First-principles data

Within rVV10, Cu2TlBSe4 (I-4, tetragonal) is found to have a formation enthalpy of -0.10 eV/atom.
Within SOGGA, CrFeB8 (P2/m, monoclinic) is found to have a formation enthalpy of -0.32 eV/atom.